When splitting of chemisorbed CH3N(CH2)CH2CH2N(CH3)CH3 into adsorbed CH3N(CH)CH2CH2N(CH3)CH3 and a hydrogen adatom on Al-terminated Ni2Al3(10-11) is calculated with r2SCAN+rVV10//rev-vdW-DF2 (remark: not checked against measurements), the reaction energy (each species adsorbed separately) is 0.13 eV.

We ran RPBE//rev-vdW-DF2 on the reaction Ru(Me-amd)2(CO)2* → Ru(Me-amd)2(CO)* + CO* on Ru(0001) precovered with 7.5 O per nm² (1.59 nm² cell, Me-amd: N,N'-dimethylacetamidinate) (remark: the barrier may be far too high, as the path may not begin at the reactant's lowest pose) and found that its energy of the transition state relative to the gas-phase reactant is 1.66 eV.